Calculated properties

Calculations on MnPd (P4/mmm) (at 12 GPa) with rVV10 (remark: not the ground state) yield a mean Fermi velocity of 4.911 10⁵ m/s, a spin polarisation near the Fermi level of -49.76 % and a largest spin moment on one atom of 3.829 μB. In experiments on MnPd (CuAuI type, P4/mmm) at ambient pressure, the ordered moment is 4.4 μB (for Mn, 298 K, neutron diffraction).